We ran HSE on a (001) surface slab of gadolinium phosphide (GdP) (about 8 Å thick, with Zr for the outermost Gd) and found that its net magnetization is 1.18 μB per atom.
We ran vdW-DF2 on Ga substituting for Ge in CaNiGe (space group P4/nmm) (1 in 8) and found that its average DOS within approximately ±0.4 eV of the Fermi level is 0.826 states/eV per atom.
When the Sn_Ti defect (site 1 of 2) in tetragonal HfN4Ti2V (space group P4mm, no. 99) (1 in 8) is calculated with GGA-PBEsol, the substitution energy is 6.63 eV.
When the Ag_Fe defect (site 1 of 2) in 6H-BaFeO3 (space group P6_3/mmc, no. 194) (1 in 6) is calculated with GGA-PBEsol, the average DOS within approximately ±0.4 eV of the Fermi level is 0.230 states/eV per atom, the electron spin polarization in an energy window around E_F is -5.90 %, the total spin magnetic moment of the cell is 16.4 Bohr magnetons and the maximum atom-resolved spin moment is 3.497 Bohr magnetons.